Calculated properties

Calculations on ZnPS3 on In2Se3-oct with r2SCAN+rVV10 with HSE06 band edges yield an Ec(ZnPS3) - Ec(In2Se3-oct) of 2.03 eV.
Calculations on monolayer WTeSe stacked on monolayer ZrS2 with r2SCAN+rVV10 with HSE06 band edges yield an Ec(WTeSe) - Ec(ZrS2) of 1.00 eV.
With r2SCAN+rVV10 with HSE06 band edges, we obtain for PtSe2 on PtTe2 an Ec(PtSe2) - Ec(PtTe2) of -0.0272 eV.
Calculations on monolayer MoxW1−xSe2 (x = 0.75) stacked on monolayer MoTe2 with r2SCAN+rVV10 with HSE06 band edges yield an Ec(Mo0.75W0.25Se2) - Ec(MoTe2) of -0.0283 eV.
With r2SCAN+rVV10 with HSE06 band edges, we obtain for monolayer Bi2Se3 stacked on monolayer phosphorene (remark: unreliable, as it has next to no gap) an Ec(Bi2Se3) - Ec(phosphorene) of -1.53 eV.
Calculations on monolayer HfSeS stacked on monolayer MoS2 with r2SCAN+rVV10 with HSE06 band edges yield an Ec(HfSeS) - Ec(MoS2) of -0.548 eV.
Calculations on monolayer MoTeSe stacked on monolayer PtTe2 with r2SCAN+rVV10 with HSE06 band edges yield an Ec(MoTeSe) - Ec(PtTe2) of -0.175 eV.
With r2SCAN+rVV10 with HSE06 band edges, we obtain for monolayer SnS2 stacked on monolayer arsenene an Ec(SnS2) - Ec(arsenene) of -1.37 eV.
Calculations on monolayer HfSe2 stacked on monolayer MoTe2 with r2SCAN+rVV10 with HSE06 band edges yield an Ec(HfSe2) - Ec(MoTe2) of -0.952 eV.
With r2SCAN+rVV10 with HSE06 band edges, we obtain for monolayer MoxW1−xSe2 (x = 0.5) stacked on monolayer HfS2 an Ec(Mo0.5W0.5Se2) - Ec(HfS2) of 1.17 eV.
Calculations on monolayer PdSe2 stacked on monolayer HfSe2 with r2SCAN+rVV10 with HSE06 band edges yield an Ec(PdSe2) - Ec(HfSe2) of 1.01 eV.
With r2SCAN+rVV10 with HSE06 band edges, we obtain for SnS2 on TeO2 an Ec(SnS2) - Ec(TeO2) of -1.96 eV.
Calculations on monolayer MoO3 stacked on monolayer BiOBr with r2SCAN+rVV10 with HSE06 band edges yield an Ec(MoO3) - Ec(BiOBr) of -1.78 eV.
With r2SCAN+rVV10 with HSE06 band edges, we obtain for In2Se3-oct on SnS2 an Ec(In2Se3-oct) - Ec(SnS2) of -0.462 eV.
With r2SCAN+rVV10 with HSE06 band edges, we obtain for TeO2 on GaS an Ec(TeO2) - Ec(GaS) of 0.588 eV.
Calculations on monolayer PtSeTe stacked on monolayer WS2 with r2SCAN+rVV10 with HSE06 band edges yield an Ec(PtSeTe) - Ec(WS2) of 0.0416 eV.
With r2SCAN+rVV10 with HSE06 band edges, we obtain for monolayer MoTeS stacked on monolayer PtSSe an Ec(MoTeS) - Ec(PtSSe) of -0.746 eV.
Calculations on MgAl2S4 on SnSe2 with r2SCAN+rVV10 with HSE06 band edges yield an Ec(MgAl2S4) - Ec(SnSe2) of 2.13 eV.
With r2SCAN+rVV10 with HSE06 band edges, we obtain for monolayer PtSeS stacked on monolayer MoxW1−xTe2 (x = 0.25) an Ec(PtSeS) - Ec(Mo0.25W0.75Te2) of -0.847 eV.
With r2SCAN+rVV10 with HSE06 band edges, we obtain for monolayer ZnPS3 stacked on monolayer BiOI an Ec(ZnPS3) - Ec(BiOI) of 1.41 eV.
With r2SCAN+rVV10 with HSE06 band edges, we obtain for monolayer Bi2Te3 stacked on monolayer antimonene (remark: unreliable, as it has next to no gap) an Ec(Bi2Te3) - Ec(antimonene) of -1.54 eV.
Calculations on monolayer HfS3 stacked on monolayer HfSeS with r2SCAN+rVV10 with HSE06 band edges yield an Ec(HfS3) - Ec(HfSeS) of 0.0872 eV.
Calculations on monolayer WS2 stacked on monolayer HfS2 with r2SCAN+rVV10 with HSE06 band edges yield an Ec(WS2) - Ec(HfS2) of 1.06 eV.